Computed values

1. Au3Ba2Sb3O8 [R32, #155]: revTPSS average DOS within approximately ±0.4 eV of the Fermi level 0.372 states/eV per atom
2. AlAgMn2 [P4/mmm, #123], FM: GGA-PBEsol average DOS within approximately ±0.4 eV of the Fermi level 0.798 states/eV per atom, spin polarization ratio near the Fermi energy -46.18 %, largest local spin magnetic moment μ_spin 2.921 Bohr magnetons
3. Mn2HfSr3O9 [P4mm, #99], biaxially strained by -2.25% in the (001) plane, cell otherwise fixed: r2SCAN+rVV10 average DOS within approximately ±0.4 eV of the Fermi level 0.244 states/eV per atom, largest local spin magnetic moment μ_spin 2.717 Bohr magnetons
4. MoWN2 [P3m1]: GGA-PBEsol average DOS within approximately ±0.4 eV of the Fermi level 0.540 states/eV per atom, total energy minus that of the P-6m2 configuration in which 8% of pairs are unlike -8.040 meV per atom